First-principles data

With r2SCANh, we obtain for HgCd15Be8O24 [P1, #1] a computed E_g^SOC of 1.76 eV, a theoretical density of 6.75 g cm⁻³ and an energy above the convex hull of competing phases of 90 meV per atom. With r2SCAN+rVV10, we obtain for AgCd2InS4 [Pmn21, #31] (elements: metals) a lowest energy change on exchanging the positions of two dissimilar atoms of 0.27 eV. Calculations on a native In interstitial in Y3InO6 [R-3, #148] with the study of a defect in DD-RSH-CAM (with r2SCAN's lattice and size correction) yield an E_C − E_D (DD-RSH-CAM) of 1.81 eV, a DD-RSH-CAM acceptor transition level of the defect relative to the valence band maximum of 4.75 eV and a min(E_T − E_V, E_C − E_T) for the deepest defect level in DD-RSH-CAM of 2.27 eV. Calculations on Li3AuNb8O22 [P1] with r2SCANh yield a computed minimum direct band gap of 2.72 eV, a computed E_g^SOC of 2.54 eV, a theoretical density of 5.27 g cm⁻³ and an energy above the convex hull of competing phases of 77 meV per atom. Calculations on CaHfN2 [R-3m, #166] with r2SCAN yield a theoretical density of 7.88 g cm⁻³, an energy above the convex hull of competing phases of -183 meV per atom and a cohesive energy (E_coh) of 6.32 eV per atom. With GW (G0W0@r2SCAN), we obtain for Bi4As2S3 [P-3m1, #164] (start: r²SCAN) a computed electronic band gap of 0.88 eV. Calculations on YZr4N5 [I4/m, #87] with r2SCAN yield a cell volume per atom of 12.5 Å3/atom. With PBEsol, we obtain for Ca3HgN [Pm-3m, #221] a modulus of rigidity of 36 GPa and a modulus of elasticity of 88 GPa.